According to DFT-PBEsol, a neutral Ni vacancy in MnFe2Ni (I4/mmm) (36-atom cell) (remark: doubtful) has a density of states within about 0.4 eV of the Fermi energy of 1.140 states/eV per atom, a spin polarization ratio near the Fermi energy of -2.69 %, a total spin magnetic moment of the cell of 30.2 Bohr magnetons and a maximum atom-resolved spin moment of 2.253 Bohr magnetons.

According to r2SCAN+rVV10, a Mo dopant on a Mn site (Mo_Mn) in tetragonal Ni₉CoMn₂ (P4/mmm) (1/8 substitution) has a density of states within about 0.4 eV of the Fermi energy of 0.766 states/eV per atom, a spin polarization ratio near the Fermi energy of -46.76 %, a total spin magnetic moment of the cell of 58.3 Bohr magnetons and a maximum atom-resolved spin moment of 3.709 Bohr magnetons.

At the DFT-PBEsol level, a neutral vacancy on the Al sublattice (V_Al) (3-fold site) in hexagonal Al₃Ag₂Ni (P6̄m2) (24-atom supercell) shows a density of states within about 0.4 eV of the Fermi energy of 0.358 states/eV per atom.

According to HSE06+D3(BJ), an As dopant on a S site (As_S) (site 3 of 4) in orthorhombic ReNb₂TaS₈ (Imm2) (1/16 substitution) (remark: doubtful: this method may have relaxed the cell to another structure than the given one) has a density of states within about 0.4 eV of the Fermi energy of 0.262 states/eV per atom.

At the DFT-HSE06 level, Cu substituting for Ni in HfNi2As2 (P-3m1) (1 in 12) shows a density of states within about 0.4 eV of the Fermi energy of 0.348 states/eV per atom.

According to GAM, an Au dopant on an Ag site (Au_Ag) (site 6 of 6) in trigonal CuAg₂ (P3m1) (1/24 substitution) has a density of states within about 0.4 eV of the Fermi energy of 0.268 states/eV per atom.

According to DFT-PBEsol, rhombohedral Hf₂Cr₂C₃ (R3m) (remark: doubtful) has a density of states within about 0.4 eV of the Fermi energy of 0.478 states/eV per atom and a maximum atom-resolved spin moment of 0.665 Bohr magnetons.

According to DFT (LDA), a Ge dopant on a Ga site (Ge_Ga) in tetragonal Ga₂InMg₉ (P4/mmm) (1/8 substitution) has a density of states within about 0.4 eV of the Fermi energy of 0.366 states/eV per atom.

According to DFT-HSE06, cubic Os₂Th (Fd3̄m) has a density of states within about 0.4 eV of the Fermi energy of 0.674 states/eV per atom.

According to BEEF-vdW, a Sn dopant on a Ga site (Sn_Ga) in tetragonal GaAu₃Mg₄ (P4/mmm) (1/4 substitution) (remark: doubtful) has a density of states within about 0.4 eV of the Fermi energy of 0.286 states/eV per atom.

At the r2SCAN+rVV10 level, Co substituting for Ir in IrRh (R-3m) (1 in 16) shows a density of states within about 0.4 eV of the Fermi energy of 1.091 states/eV per atom, a spin polarization ratio near the Fermi energy of -1.93 % and a maximum atom-resolved spin moment of 2.050 Bohr magnetons.

According to DFT-HSE06, triclinic MnVNbSe₄ (P1) has a density of states within about 0.4 eV of the Fermi energy of 0.020 states/eV per atom and a maximum atom-resolved spin moment of 4.524 Bohr magnetons.

At the HSEsol level, tetragonal dinickel silicide (Ni₂Si) (I4/mmm) shows a density of states within about 0.4 eV of the Fermi energy of 0.393 states/eV per atom.

At the DFT-HSE06 level, an In dopant on an Al site (In_Al) (next to 6 Al and 6 V) in tetragonal Al₃V₂ (P4/m) (1/18 substitution) shows a density of states within about 0.4 eV of the Fermi energy of 0.431 states/eV per atom.

According to mBEEF, rhombohedral CrTiMn₂Te₆ (R3) has a density of states within about 0.4 eV of the Fermi energy of 0.475 states/eV per atom, a spin polarization ratio near the Fermi energy of 13.45 % and a maximum atom-resolved spin moment of 3.963 Bohr magnetons.

According to DFT-PBEsol, a neutral vacancy on the Ti sublattice (V_Ti) in trigonal Ti₃Zr₃GeSi₂ (P31m) (27-atom supercell) has a density of states within about 0.4 eV of the Fermi energy of 0.876 states/eV per atom.